Simulation summary

## hexagonal NbSeTe (space group P63mc), atomically thin sheet, 1 layer
DFT (LDA) results
remark: doubtful: it includes the strain energy of another functional's geometry
formation energy: -0.59 eV per atom

## MnVO3 (space group R3c)
DFT (PBEsol) results
formation energy: -1.91 eV per atom